First-principles data

Q: What does detailed balance with unit sticking on r²SCAN+rVV10//rev-vdW-DF2 give for CuCl on the Al/Cu-terminated (101) facet of the θ phase of CuAl2 (remark: the same calculation in rev-vdW-DF2 missed its lab check on binding energies)?
A: The log₁₀ of the desorption rate coefficient in s⁻¹ at 200 °C is -26.1, the log₁₀ of the desorption rate coefficient in s⁻¹ at 300 °C is -18.8 and the log₁₀ of the desorption rate coefficient in s⁻¹ at 400 °C is -13.7.

Q: What does detailed balance with unit sticking on optB88-vdW//rev-vdW-DF2 give for AlH2(Me-amd) adsorbed on Al-terminated RuAl(100) (Me-amd: N,N'-dimethylacetamidinate) (remark: the same calculation in rev-vdW-DF2 missed its lab check on binding energies)?
A: The log₁₀ of the desorption rate coefficient in s⁻¹ at 300 °C is -1.4 and the log₁₀ of the desorption rate coefficient in s⁻¹ at 400 °C is 1.7.